We ran DFT (r2SCAN) on a neutral Y vacancy in YTiIr2Al in I-4m2 (25-atom cell) and found that its N(E) within ~0.4 eV of E<sub>F</sub> is 0.634 states/eV per atom.
When a Ga<sub>Pd</sub> center in cubic PdSe<sub>2</sub> (palladium diselenide) in Pa-3, #205 (1 in 8) is calculated with DFT (r2SCAN), the N(E) within ~0.4 eV of E<sub>F</sub> is 0.544 states/eV per atom.
When a neutral O interstitial in AgAl in C2/m (24-atom cell) is calculated with DFT (r2SCAN), the N(E) within ~0.4 eV of E<sub>F</sub> is 0.244 states/eV per atom.
We ran MS-PBEl on orthorhombic Os<sub>3</sub>O<sub>6</sub>Br<sub>5</sub>Cl in Fmm2, #42 (remark: doubtful: the average over energy may be far from the value at the Fermi level itself, and can even change the other way) and found that its N(E) within ~0.4 eV of E<sub>F</sub> is 0.663 states/eV per atom.